Computed values

Crystal, Symmetry, Theory, Remark, Enthalpy of mixing ΔH_mix from the R-3 end members Au6Si and Au6In [meV/atom]
InAu12Si, "R-3, #148", HSE, doubtful: it includes the strain energy of another functional's geometry, -20.96